Calculations on Cu24Ti4OsMo3Se32 (I-42m, No. 121) with DFT-r2SCAN (remark: the magnetic order is undecided) yield a largest atom-resolved magnetic moment of 0.72 Bohr magnetons, a magnetisation μ0M of 0.00 T, a magnitude of the spin polarization at the Fermi level of 0.00 % and an E(lowest non-FM order) − E(FM) of -2 meV per magnetic atom.

Calculations on WMo31O48 (R3) with r2SCAN+U yield a largest atom-resolved magnetic moment of 1.70 Bohr magnetons and a magnetisation μ0M of 0.00 T.